Ca2AlRuO6 (P4/mmm) was studied in r2SCAN+SOC, where its ruthenium orbital moment m_orb for S ∥ c equals -0.014 Bohr magnetons and its orbital moment per Ru atom (M ∥ a) equals -0.018 Bohr magnetons.
Sr2GaRuO6 (Fm-3m) was studied in r2SCAN+SOC, where its ruthenium orbital moment m_orb for S ∥ c equals -0.021 Bohr magnetons and its orbital moment per Ru atom (M ∥ a) equals -0.019 Bohr magnetons.
MoMn4Al (F-43m) was studied in r2SCAN+SOC, where its orbital moment per Mn atom (M ∥ a) equals 0.012 Bohr magnetons and its μ_orb of Mn (spins ∥ b) equals 0.013 Bohr magnetons.
Within r2SCAN+SOC, SrRuO4 (I41/amd) is found to have a ruthenium orbital moment m_orb for S ∥ c of -0.058 Bohr magnetons, an oxygen orbital moment m_orb for S ∥ c of 0.005 Bohr magnetons, an orbital moment per Ru atom (M ∥ a) of -0.044 Bohr magnetons and an orbital moment per O atom (M ∥ a) of 0.005 Bohr magnetons.
Within r2SCAN+SOC, Heusler compound Ru₂CrSi is found to have a chromium orbital moment m_orb for S ∥ c of -0.006 Bohr magnetons and an orbital moment per Cr atom (M ∥ a) of -0.006 Bohr magnetons.
Within r2SCAN+SOC, Cu3Ni3S8 (R-3m) is found to have a nickel orbital moment m_orb for S ∥ c of 0.025 Bohr magnetons.
Co₂Ni₉Ir (P4/mmm) was studied in r2SCAN+SOC, where its iridium orbital moment m_orb for S ∥ c equals 0.151 Bohr magnetons and its orbital moment per Ir atom (M ∥ a) equals 0.175 Bohr magnetons.
Within r2SCAN+SOC, FePd15Sn4 (P4/mmm) is found to have an orbital moment per Fe atom (M ∥ a) of 0.059 Bohr magnetons.